Computed values

1. BeHgS2 in No. 31: PBEsol (remark: doubtful) static k value 13.3
2. N-phase sodium metaniobate: PBEsol static k value 50.9; vs measured: NaNbO3 (perovskite, Pbcm): static permittivity 350
3. CsRb3Br4F4 in Amm2: PBEsol static k value 9.3
4. K4Li3AgSe4 in No. 121: PBEsol static k value 9.1